Simulation summary

* amorphous silicon yttrium calcium oxide (Si0.5Y0.4Ca0.1O1.7): r2SCAN with HSE06's shift (remark: a learned potential made the glass) theoretical Tauc-plot optical bandgap 6.21 eV, refractive index at 633 nm 1.731
* amorphous Ta67Hf33 oxide: r2SCAN with HSE06's shift (remark: a learned potential made the glass) theoretical Tauc-plot optical bandgap 4.71 eV, refractive index at 633 nm 2.074
* amorphous Te-In-Sb-Se (17 at.% In, 12 at.% Sb and 8 at.% Se, balance Te): r2SCAN+rVV10 (remark: a learned potential made the glass) mass density 5.755 g/cc, elastic modulus 22.5 GPa, mean coordination number 2.95, average bond length 2.846 Å, formation energy per atom -0.140 eV atom⁻¹
* amorphous zirconium titanium silicon yttrium oxide (Zr0.39Ti0.29Si0.17Y0.15O1.925): r2SCAN with HSE06's shift (remark: a learned potential made the glass) theoretical Tauc-plot optical bandgap 4.56 eV, refractive index at 633 nm 2.060
* amorphous Ge-Se-Te (39 at.% Se and 17 at.% Te, balance Ge): r2SCAN with HSE06's shift (remark: a learned potential made the glass; this method failed a lab check: Tauc gap, between like materials) theoretical Tauc-plot optical bandgap 0.721 eV
* amorphous Hf-Si-Ti-O (cation ratio Hf:Si:Ti = 50:36:14): r2SCAN with HSE06's shift (remark: a learned potential made the glass) theoretical Tauc-plot optical bandgap 4.44 eV, refractive index at 633 nm 1.872
* amorphous tantala: r2SCAN (remark: a learned potential made the glass) static k value 22.4
* amorphous lanthanum zirconium oxide (La0.66Zr0.34O1.67): r2SCAN+rVV10 (remark: a learned potential made the glass) mass density 5.986 g/cc, elastic modulus 95.8 GPa, ⟨CN_cation⟩ 6.57, average bond length 2.365 Å, formation energy per atom -3.70 eV atom⁻¹
* amorphous Si0.486C0.216N0.297:H (26 at.% H, density 2.189 g/cm³): r2SCAN (remark: a learned potential made the glass) static k value 6.49
* amorphous Si83N17 at 2.321 g/cm³: r2SCAN+rVV10 (remark: a learned potential made the glass) elastic modulus 122 GPa, average bond length 2.218 Å, formation energy per atom -0.0416 eV atom⁻¹, pressure -2.7 GPa
* amorphous Te-Sb-Ge (38 at.% Sb and 22 at.% Ge, balance Te): r2SCAN with HSE06's shift (remark: a learned potential made the glass; this method failed a lab check: Tauc gap, between like materials) theoretical Tauc-plot optical bandgap 0.376 eV
* amorphous Ge8Se77S15: r2SCAN with HSE06's shift (remark: a learned potential made the glass) refractive index at 1550 nm 2.510
* amorphous HfAlON (23.4 at.% Hf, 14.3 at.% Al, 50.5 at.% O and 11.8 at.% N): r2SCAN+rVV10 (remark: a learned potential made the glass) mass density 7.749 g/cc, elastic modulus 161 GPa, ⟨CN_cation⟩ 5.53, average bond length 2.028 Å, formation energy per atom -3.14 eV atom⁻¹
* amorphous Ge29Sn14Se57: r2SCAN+rVV10 (remark: a learned potential made the glass) mass density 4.887 g/cc, elastic modulus 23.5 GPa, mean coordination number 2.80, average bond length 2.530 Å, formation energy per atom -0.240 eV atom⁻¹
* amorphous SiBaAlON (22.2 at.% Si, 12.3 at.% Ba, 5.2 at.% Al, 51.9 at.% O and 8.4 at.% N): r2SCAN with HSE06's shift (remark: a learned potential made the glass) theoretical Tauc-plot optical bandgap 5.42 eV, refractive index at 633 nm 1.696
* amorphous indium hafnium gallium oxide (In0.75Hf0.2Ga0.05O1.6): r2SCAN with HSE06's shift (remark: a learned potential made the glass) refractive index at 633 nm 2.093
* amorphous Te-Si-In (35 at.% Si and 12 at.% In, balance Te): r2SCAN with HSE06's shift (remark: a learned potential made the glass) refractive index at 1550 nm 3.172
* amorphous Hf65Ta27Zr8 oxide: r2SCAN with HSE06's shift (remark: a learned potential made the glass) theoretical Tauc-plot optical bandgap 4.91 eV, refractive index at 633 nm 2.129
* amorphous aluminum silicon zirconium oxide (Al0.51Si0.39Zr0.1O1.745): r2SCAN (remark: a learned potential made the glass) static k value 7.45
* amorphous Zn43In33Ga24 oxide: r2SCAN+rVV10 (remark: a learned potential made the glass) mass density 6.012 g/cc, elastic modulus 100 GPa, ⟨CN_cation⟩ 4.74, average bond length 2.039 Å, formation energy per atom -1.74 eV atom⁻¹
* amorphous Zn74Sn26 oxide: r2SCAN (remark: a learned potential made the glass) static k value 13.9
* amorphous S-Sb-As-Se (31 at.% Sb, 18 at.% As and 10 at.% Se, balance S): r2SCAN (remark: a learned potential made the glass) static k value 18.8
* amorphous As24Sb7Se69: r2SCAN+rVV10 (remark: a learned potential made the glass) mass density 4.532 g/cc, elastic modulus 15.1 GPa, average bond length 2.460 Å, formation energy per atom -0.0271 eV atom⁻¹
* amorphous Te-Ag-Ge (23 at.% Ag and 9 at.% Ge, balance Te): r2SCAN+rVV10 (remark: a learned potential made the glass) mass density 6.510 g/cc, elastic modulus 30.9 GPa, mean coordination number 3.74, average bond length 2.835 Å, formation energy per atom 0.0433 eV atom⁻¹